Calculated properties

We ran r2SCAN on a vacancy of O next to interstitial H in HfO2 in Pca21 (charge -1, at a 4-fold site of O, C1 symmetry, local vibrational mode: the highest of 3) and found that its mode kinetic energy fraction on the defect H is 0.99.
We ran r2SCAN on a F–Ca defect pair (F_{i}–Ca_{Ga}) in wurtzite GaN (charge -1, C1 symmetry, local vibrational mode: the 8th highest of 9, in a phonon gap) and found that its mode kinetic energy fraction on the defect F is 0.46, its fraction of the mode's kinetic energy on one N atom 2.27 Å from the defect F atom is 0.11, its kinetic energy distribution (KED) fraction for one calcium atom 2.18 Å from the defect's fluorine is 0.09, its kinetic energy distribution (KED) fraction for one gallium atom 2.01 Å from the defect's fluorine is 0.06, its kinetic energy distribution (KED) fraction for one gallium atom 2.11 Å from the defect's fluorine is 0.03 and its fraction of the mode's kinetic energy on one N atom 2.42 Å from the defect F atom is 0.03.
When interstitial H next to interstitial O in hexagonal La2O3 in P-3m1 (charge -1, at a 6-fold site of O, C2h symmetry, local vibrational mode: the 5th highest of 5, mostly of atoms other than the defect's H and O) is calculated with r2SCAN (remark: the structure may be metastable in r2SCAN; may lie within the host's longitudinal optical band), the normalised kinetic energy distribution (KED) weight in the mode for a neighbouring O atom 2.54 Å away from the defect's O is 0.24, the fraction of the mode's kinetic energy on a nearby O atom is 0.24, the fraction of the mode's kinetic energy on one O atom 1.17 Å from the defect H atom is 0.04 and the mode kinetic energy fraction on the defect O is 0.04.
We ran r2SCAN on Mg on In's site next to P on In's site in zinc-blende InP in F-43m (charge 0, C1 symmetry, local vibrational mode: the 10th highest of 12 found about its light atoms, in a phonon gap) (remark: further local modes may be missing) and found that its mode kinetic energy fraction on the defect Mg is 0.22, its fractional contribution to the mode kinetic energy from one P neighbor 2.25 Å from the defect's P is 0.12, its kinetic energy distribution (KED) fraction for one phosphorus atom 2.51 Å from the defect's magnesium is 0.09, its mode kinetic energy fraction on the defect P is 0.08, its fraction of the mode's kinetic energy on a nearby In atom (largest contribution among 3 such atoms) is 0.07 and its normalized kinetic energy distribution (KED) weight of the In atom contributing 2nd most to the mode out of 3 nearby is 0.07.
We ran r2SCAN on a Si–Hf defect pair (Si_{Ge}–Hf_{Ge}) in alpha-quartz GeO2 (charge 0, C1 symmetry, local vibrational mode: the 4th highest of 9, mostly of atoms other than the defect's Si) (remark: may lie within the host's longitudinal optical band) and found that its fraction of the mode's kinetic energy on one O atom 1.63 Å from the defect Si atom is 0.63, its mode kinetic energy fraction on the defect Si is 0.09, its fraction of the mode's kinetic energy on one O atom 1.64 Å from the defect Si atom is 0.09, its fraction of the mode's kinetic energy on one O atom 1.61 Å from the defect Si atom is 0.03 and its fraction of the mode's kinetic energy on one O atom 1.62 Å from the defect Si atom is 0.03.
We ran r2SCAN on a W–C defect pair (W_{Mo}–C_{S}) in molybdenite (MoS2) in P6_3/mmc (2H polytype, at the measured lattice, charge -1, Cs symmetry, local vibrational mode: the 3rd highest of 3) and found that its mode kinetic energy fraction on the defect C is 0.93, its kinetic energy distribution (KED) fraction for one molybdenum atom 2.05 Å from the defect's carbon is 0.03 and its angle of the mode eigenvector to the crystallographic c axis at the defect's carbon atom is 79 °.
When a H–Re defect pair (H_{i}–Re_{W}) in 2H-WSe2 (2H polytype, at the measured lattice, charge 0, C2v symmetry, local vibrational mode: the 3rd highest of 3, a bend or wag of H across its bonds to W and W) is calculated with r2SCAN, the mode kinetic energy fraction on the defect H is 0.99 and the angle of the mode eigenvector to the crystallographic c axis at the defect's hydrogen atom is 0 °.
We ran r2SCAN on Si on Hf's site next to Si on Hf's site in HfZrO4 in Pc (polar orthorhombic phase, Hf and Zr in alternate (001) planes, charge 0, C1 symmetry, local vibrational mode: the highest of 3 found about its light atoms, mostly of atoms other than the defect's Si and Si) (remark: may lie within the host's longitudinal optical band) and found that its fraction of the mode's kinetic energy on one O atom 1.71 Å from the defect Si atom is 0.54, its fraction of the mode's kinetic energy on one O atom 1.87 Å from the defect Si atom is 0.20, its fraction of the mode's kinetic energy on one O atom 1.70 Å from the defect Si atom is 0.06, its proportion of the vibrational mode's kinetic energy carried by the defect Si with the smaller separation from its closest O is 0.05 and its fraction of the mode's kinetic energy on a nearby O atom is 0.03.